According to DFT (PBEsol), MoZn2Ga (space group P4/mmm) has a lowest ω_opt(Γ) (< 0 if imaginary) of 148.8 cm^-1, a 300 K lattice-scattering resistivity in the basal plane of 29.00 μΩ·cm, a c-axis resistivity due to electron-phonon scattering at room temperature of 47.07 μΩ·cm, an electron-phonon coupling constant λ of 0.795 and an electron mean free path at room temperature of 6.520 nm.

According to rVV10, ZrSeS (space group P2/m) has a lowest ω_opt(Γ) (< 0 if imaginary) of 62.86 cm^-1.

According to DFT (PBEsol), rhombohedral SnGe3S2Se2 (space group R3m) has a lowest ω_opt(Γ) (< 0 if imaginary) of 51.30 cm^-1.

According to MACE-MPA-0 (machine-learned potential), tetragonal NaGaGeO4 (space group I-4) has a lowest ω_opt(Γ) (< 0 if imaginary) of 118.0 cm^-1.

According to PET-MAD-S 1.6 (machine-learned potential), orthorhombic TiVCSi (space group Pmm2) has a lowest ω_opt(Γ) (< 0 if imaginary) of 118.5 cm^-1.

At the PET-OMat-S+D3(BJ) (machine-learned potential) level, Bi3ScS3Te3 (space group Pm) shows a lowest ω_opt(Γ) (< 0 if imaginary) of 40.54 cm^-1.

According to r2SCAN meta-GGA, CoInSi (space group P21/m) has a lowest ω_opt(Γ) (< 0 if imaginary) of 109.9 cm^-1.

According to r2SCAN+D3(BJ), HgGaBr4 (space group P-1) (on the lattice of HgGaCl4) has a lowest ω_opt(Γ) (< 0 if imaginary) of 25.77 cm^-1.

According to PET-OMat-S (machine-learned potential), Ti2RhAl3 (space group P3m1) has a lowest ω_opt(Γ) (< 0 if imaginary) of 38.12 cm^-1.

At the HSE06 hybrid DFT level, orthorhombic PtRh2Ga (space group Cmmm) shows a lowest ω_opt(Γ) (< 0 if imaginary) of 43.90 cm^-1.

According to DFT (PBEsol), rhombohedral Sc2TeS (space group R3m) (-2% equibiaxial strain in (11-20)) has a lowest ω_opt(Γ) (< 0 if imaginary) of 152.4 cm^-1.

According to PET-OMAD-S (machine-learned potential), Y2PdSi (space group Amm2) has a lowest ω_opt(Γ) (< 0 if imaginary) of 118.8 cm^-1.

At the HSE06 hybrid DFT level, HfNiBi (space group F-43m) (+3% biaxial strain in the (110) plane) shows a lowest ω_opt(Γ) (< 0 if imaginary) of 118.6 cm^-1.

At the PET-OMAD-S (machine-learned potential) level, hexagonal LaPt3Al2 (space group P6/mmm) shows a lowest ω_opt(Γ) (< 0 if imaginary) of -36.71 cm^-1.

According to DFT (PBEsol), chalcopyrite AgGaS2 (space group I-42d) (+3% biaxial strain in the (110) plane) has a lowest ω_opt(Γ) (< 0 if imaginary) of 37.11 cm^-1.

At the DFT (PBEsol) level, tetragonal HfZrPb (space group P4/nmm) (lattice fixed to that of HfZrSn) shows a lowest ω_opt(Γ) (< 0 if imaginary) of 60.53 cm^-1.

At the r2SCAN meta-GGA level, CaMoAsO6 (space group P312) (on the lattice of BaMoAsO6) shows a lowest ω_opt(Γ) (< 0 if imaginary) of -51.90 cm^-1.

At the CHGNet 0.3.0 (machine-learned potential) level, cubic Mn2CoAl (space group F-43m) (sheared by +3% between the [110] and [001] axes) shows a lowest ω_opt(Γ) (< 0 if imaginary) of 126.1 cm^-1.

At the PET-MAD-S 1.6 (machine-learned potential) level, cubic CdLaYAl (space group F-43m) shows a lowest ω_opt(Γ) (< 0 if imaginary) of 89.82 cm^-1.

According to r2SCAN+D3(BJ)-ATM, YAsO3 (space group R3m) has a lowest ω_opt(Γ) (< 0 if imaginary) of 143.9 cm^-1, an average high-frequency dielectric constant of 3.248, a polarization-averaged long-wavelength refractive index of 1.802 and a refractive index difference ne − no of -0.081.

At the r2SCAN+D3(BJ) level, cubic BaIn2O4 (space group Fd-3m) (6 GPa) shows a lowest ω_opt(Γ) (< 0 if imaginary) of 92.77 cm^-1, an average high-frequency dielectric constant of 3.975, a polarization-averaged long-wavelength refractive index of 1.994 and a refractive index difference ne − no of 0.000.

At the PET-OMat-S (machine-learned potential) level, orthorhombic Cu2GeSTe2 (space group Imm2) (uniaxial strain ε = -1.5% along [001]) shows a lowest ω_opt(Γ) (< 0 if imaginary) of 49.67 cm^-1.

According to HSE06 hybrid DFT, cubic TiNH (space group F-43m) has a lowest ω_opt(Γ) (< 0 if imaginary) of 88.60 cm^-1.

At the DFT (PBEsol) level, Ga2Al2P3Sb (space group C2) (at 3 GPa) shows a lowest ω_opt(Γ) (< 0 if imaginary) of 81.65 cm^-1.